First-principles data

With RPBE ΔSCF on r²SCAN+rVV10 geometries, we obtain for a surface Ti atom (bonded to 5 N, and to Si of the adsorbate; 0.1 Å below the adsorbate-free surface's top heavy atom) beside reacted SiI4 (split into I3Si (on Ti) and I (on Ti)) on bare TiN (100) substrate (at a coverage of 0.86/nm²) (remark: its lab check passed, but had no case like this; other products may be lower) a core-level Ti 2p3/2 binding-energy shift (relative to the substrate's own line) of -0.03 eV.

Calculations on an In atom (bonded to 5 O; 2.98 Å from the defect) at interstitial H (charge -1; as H on metal; nearest metals In at 1.9 Å, In at 2.0 Å, In at 2.2 Å, In at 3.0 Å and Zn at 3.3 Å) in amorphous InZnO_x (In/Zn = 2/1) with HSE06 on r²SCAN geometries (remark: such values missed their lab check, which had only other elements; a learned potential made the glass; usually not the lowest form at this charge; includes a lasting rearrangement of the glass) yield a quadrupole coupling C_Q of ¹¹⁵In of 340 MHz.

Calculations on the reaction of the HF$_2$⁻ anion with Ti(OH)$_3$–OTi(OH)$_3$ (model compound for TiO$_2$) that cleaves the Ti–O linkage in water (extra explicit waters: 6, etchant: 1 M, path: new group binds to the metal first) with r²SCAN-D4/SMD//B3LYP-D4 (remark: this method missed its lab check; includes the metal's uptake of water; the metal may hold too few waters; forms with a further bridge, which can be much lower, were left out) yield a Gibbs energy of the reactant complex relative to the separated reactants (25 °C) of -12.0 kJ/mol, a Gibbs energy of the first transition state relative to the separated reactants (Ti-F forms, 25 °C) of -12.7 kJ/mol, a Gibbs energy of the first intermediate relative to the separated reactants (with the bond whole and a new group other than water on the metal, 25 °C) of -35.6 kJ/mol, a Gibbs energy of the second transition state relative to the separated reactants (Ti-F forms, 25 °C) of -20.5 kJ/mol, a Gibbs energy of the second intermediate relative to the separated reactants (with the bond whole and a new group other than water on the metal, 25 °C) of -56.1 kJ/mol and a Gibbs energy of the third transition state relative to the separated reactants (Ti-O breaks, 25 °C) of -18.7 kJ/mol.

With RPBE//r²SCAN+rVV10, we obtain for the etch step (*Si)2(*SiH)Ge(OH) + H2O(g) + H2O(g) → (*Si)2Ge(OH)2 + *SiH2 + H2O(g) (H2O breaking the Ge-Si dimer bond, with a second H2O as the proton's relay) on dimerized Si$_{0.5}$Ge$_{0.5}$(100)-(2×1) with all dimer atoms singly capped by hydrogen (site: Ge, initial bonds: O 1.81 Å, Si 2.40 Å, Si 2.41 Å, Si 2.46 Å, bond broken: 2.46 Å, cell area: 1.22 nm²) (remark: not checked against measurements; one random arrangement of the alloy) a co-adsorption energy of both molecules before reaction (negative if bound) of -0.08 eV, a reaction energy (from the separated reactants to the separated products) of 0.27 eV, a reaction energy (from the separated reactants to the adsorbed products, before desorption) of 0.28 eV and a desorption energy of the gaseous product of 0.00 eV.

With RPBE on rescaled r²SCAN geometries, we obtain for a free-standing 2.99 nm thick (10-10) film of Pt2Al3 [P-3m1] (25 atomic layers, both faces Al-terminated, 300 K, current along [1-210]) (remark: not checked against measurements) a ballistic conductance per width (Fermi level shifted by -0.2 eV) of 18.2 G₀/nm, a ballistic conductance per width (Fermi level shifted by -0.1 eV) of 16.6 G₀/nm, a ballistic conductance per width (Fermi level shifted by +0.1 eV) of 15.5 G₀/nm and a ballistic conductance per width (Fermi level shifted by +0.2 eV) of 15.6 G₀/nm.

With RPBE molecular dynamics, we obtain for one impact of a neutral 8 eV He atom on clean W(100) surface (incidence along the surface normal, lateral distance 1.87 Å to an W atom at the top and 0.60 Å to an W atom 1.5 Å below the top, slab temperature 0 K) (remark: not checked against measurements; the slab relaxed to another structure in this functional; one trajectory, not a mean) a number of the slab's bonds left broken of 0.00.

Calculations on the second transition state in the aqueous cleavage of the Sc-N bond of Sc(OH)F(H2O)-NHSc(OH)2(H2O) (a cluster model of ScN) by H3PO4 (3 further explicit waters, etchant at 1 mol/L, a path on which the metal first binds the new group; at this point: Sc-N breaks and H transfer) with B3LYP-D4/C-PCM yield a Sc-N distance (bond to the leaving group) of 2.890 Å and a magnitude of the imaginary frequency of 164 cm-1.

With DD-PBE0 on HSE06 geometries, we obtain for Bi on Si's site in alpha-quartz SiO2 [P3221] (charge 0, spin 1/2, about C1 symmetry, nucleus: Si with 4 O at 1.59 to 1.63 Å, 1.62 Å from the atom with the most spin) (remark: the isotropic part lacks core polarization) an isotropic ²⁹Si hyperfine coupling a of 11.3 MHz and an axial ²⁹Si hyperfine coupling b (A∥ = a + 2b) of -1.26 MHz.

With LAK with a full core hole on r²SCAN geometries, we obtain for an O atom (neighbours Ga at 1.89 Å (which has 5 O), Zn at 2.05 Å (4 O), Zn at 2.15 Å (4 O), In at 2.16 Å (5 O)) in amorphous In-Ga-Zn oxide (In:Ga:Zn = 1:1:2) (defect-free, quenched sample 5, 1 eV broadening, energy scale calibrated to ZnO's measured peak) (remark: such values missed their lab check; a learned potential made the glass) an onset of the O K-edge absorption (where the cross-section reaches 0.25 Mb) of 532.26 eV, a centroid of the O K-edge absorption (over 528 to 548 eV) of 538.16 eV, a peak energy of the O K-edge absorption (1st of 2 peaks) of 533.9 eV and a peak energy of the O K-edge absorption (2nd of 2 peaks) of 539.4 eV.

With r²SCAN-D4//ωB97X-D3(BJ), we obtain for the reactant complex of the gas-phase addition Nb((CH3)3CN)(N(CH3)2)3 + N2H4 → Nb((CH3)3CNH)(N(CH3)2)3(NH2NH) (calculated as a singlet) (remark: not checked against measurements) an enthalpy at 298 K relative to the separated reactants of -38.3 kJ/mol.

With r²SCAN+rVV10, we obtain for a Pca2_1 HfO$_2$ (100) slab in vacuum (6 cation layers) (c-axis polarization, clean 1×2 cell, 1 substitutional La on Hf and 1 substitutional F on O per 51 Å² cell, dopants in the second layer of cations) (remark: this method missed its lab check) a segregation energy from the film's middle (negative if favorable) of -0.356 eV per La.

With r²SCAN, we obtain for Y,V:HfO$_2$, orthorhombic Pbcn, 3.12% Y + 3.12% V on cation sites (cell and ions relaxed to zero stress, single Hf$_{30}$YVO$_{64}$ SQS cell) (remark: not checked against measurements) an energy relative to the polar Pca21 phase of 10.7 meV per formula unit.

Calculations on the gas-phase reaction Rh(NH$_2$)$_2$F$_4$ + NH$_3$ → Rh(NH$_2$)$_3$F$_3$ + HF with ωB97X-D3(BJ) yield an activation entropy at 298 K and 1 bar (from separated reactants, quartet path) of -122.7 J/(mol K) and a zero-point contribution to the activation enthalpy (from separated reactants, quartet path) of 0.6 kJ/mol.

Calculations on an O atom (bonded to C, and to Hf of the surface) of intact adsorbed CO2 on amorphous HfO$_2$ surface with F at an areal density of 6.7 atoms/nm² (at a coverage of 0.84/nm²) with r²SCAN ΔSCF on r²SCAN+rVV10 geometries (remark: its lab check passed, but had no case like this; one small patch, and a learned potential made the glass; the surface is metastable, as it has a lower form; a bond of the surface opens) yield a core-level O 1s binding energy (from the vacuum level of the adsorbate-free surface, calibrated to one measured line) of 541.35 eV, a core-level O 1s binding-energy shift (relative to the substrate's own line) of 5.72 eV, an initial-state part of the O 1s shift (relative to the substrate's own line) of 3.55 eV and a final-state (screening) part of the O 1s shift (relative to the substrate's own line) of 2.17 eV.

Calculations on the Au$_{\mathrm{Si}}$–C$_{\mathrm{Si}}$ center in c-Si (ground-state configuration in each charge state) with DD-r²SCAN yield a relaxation volume (charge +1, Fermi level at the valence band top) of -21.8 Å³, a relaxation volume (charge +1, Fermi level at the conduction band bottom) of -24.5 Å³, a slope of the formation energy with tensile biaxial strain in the (001) plane (charge +1, Fermi level at the valence band top) of 170 meV/%, a slope of the formation energy with tensile strain under uniaxial stress along [110] (charge +1, Fermi level at the valence band top, minimum over orientations) of 6 meV/% and a slope of the formation energy with tensile strain under uniaxial stress along [110] (charge +1, Fermi level at the valence band top, maximum over orientations) of 153 meV/%.

With rev-vdW-DF2, we obtain for NH$_2$* + O* → NH* + OH* on ScSi(010) (axes c < a < b) with mixed Sc/Si termination (remark: this method missed its lab check) an activation barrier from the separately adsorbed reactants of 1.14 eV.